Computed values

Calculations on gadolinium monoxide (GdO) in Fm-3m with r2SCAN meta-GGA yield a highest magnetic moment on any atom of 6.94 μB, a μ0M of 0.00 T, a magnitude of the spin polarization at the Fermi level of 0.00 % and an energy gain of the FM state over the most stable alternative spin configuration of -61 meV per magnetic atom.

Calculations on CaRu2 in Fd-3m with r2SCAN meta-GGA yield a highest magnetic moment on any atom of 0.98 μB, a μ0M of 0.41 T, a magnitude of the spin polarization at the Fermi level of 8 % and an energy gain of the FM state over the most stable alternative spin configuration of 49.8 meV per magnetic atom.

With r2SCAN+rVV10, we obtain for ScNbF7 in Imm2 a highest magnetic moment on any atom of 0.50 μB, a μ0M of 0.00 T and an energy gain of the FM state over the most stable alternative spin configuration of -6 meV per magnetic atom.

With r2SCAN meta-GGA, we obtain for Sr3YTiO6 in R-3c a highest magnetic moment on any atom of 0.51 μB, a μ0M of 0.00 T and an energy gain of the FM state over the most stable alternative spin configuration of -70 meV per magnetic atom.

Calculations on Bi2CuCoO6 in P1 with HSE06+D3 yield a highest magnetic moment on any atom of 1.08 μB, a μ0M of 0.00 T and an energy gain of the FM state over the most stable alternative spin configuration of -3 meV per magnetic atom.

Calculations on MgTa2O5 in C2/m with r2SCAN meta-GGA (remark: the magnetic order is undecided) yield a highest magnetic moment on any atom of 0.14 μB, a μ0M of 0.13 T and a magnitude of the spin polarization at the Fermi level of 55 %.

With r2SCAN+rVV10, we obtain for Co3MnSe4 in P-4m2 a highest magnetic moment on any atom of 4.15 μB, a μ0M of 0.00 T and an energy gain of the FM state over the most stable alternative spin configuration of -198 meV per magnetic atom.

Calculations on Ti6MnGe in P21/m with r2SCAN meta-GGA yield a highest magnetic moment on any atom of 3.52 μB, a μ0M of 0.00 T, a magnitude of the spin polarization at the Fermi level of 0.00 % and an energy gain of the FM state over the most stable alternative spin configuration of -22 meV per magnetic atom.

Calculations on Sc2HfN in R-3m with r2SCAN meta-GGA (remark: the magnetic order is undecided) yield a highest magnetic moment on any atom of 0.07 μB, a μ0M of 0.08 T, a magnitude of the spin polarization at the Fermi level of 14 % and an energy gain of the FM state over the most stable alternative spin configuration of 2 meV per magnetic atom.

With r2SCAN+U, we obtain for Y2CuFeO5 in Pnma a highest magnetic moment on any atom of 3.86 μB, a μ0M of 0.00 T and an energy gain of the FM state over the most stable alternative spin configuration of -135 meV per magnetic atom.

With r2SCAN+U+rVV10, we obtain for FePdSbO5 in P21/c a highest magnetic moment on any atom of 3.87 μB, a μ0M of 0.00 T and an energy gain of the FM state over the most stable alternative spin configuration of -53.9 meV per magnetic atom.

With r2SCAN meta-GGA, we obtain for Sr2Mo2O5 in I4/mmm a highest magnetic moment on any atom of 0.93 μB, a μ0M of 0.00 T, a magnitude of the spin polarization at the Fermi level of 0.00 % and an energy gain of the FM state over the most stable alternative spin configuration of -49 meV per magnetic atom.

With r2SCAN meta-GGA, we obtain for TiRu3B2 in P-62m (remark: the magnetic order is undecided) a highest magnetic moment on any atom of 0.36 μB, a μ0M of 0.04 T, a magnitude of the spin polarization at the Fermi level of 3 % and an energy gain of the FM state over the most stable alternative spin configuration of -4 meV per magnetic atom.

Calculations on Mn3FeB2 in Fmm2 with r2SCAN meta-GGA yield a highest magnetic moment on any atom of 2.79 μB, a μ0M of 0.00 T, a magnitude of the spin polarization at the Fermi level of 0.00 % and an energy gain of the FM state over the most stable alternative spin configuration of -7 meV per magnetic atom.

With r2SCAN meta-GGA, we obtain for Mn3Rh3Si2B in P-62m a highest magnetic moment on any atom of 3.64 μB, a μ0M of 1.30 T, a magnitude of the spin polarization at the Fermi level of 31 % and an energy gain of the FM state over the most stable alternative spin configuration of 83 meV per magnetic atom.

With r2SCAN meta-GGA, we obtain for MgHf2Ta2C2 in R-3m (remark: the magnetic order is undecided) a highest magnetic moment on any atom of 0.13 μB, a μ0M of 0.02 T, a magnitude of the spin polarization at the Fermi level of 34 % and an energy gain of the FM state over the most stable alternative spin configuration of 2 meV per magnetic atom.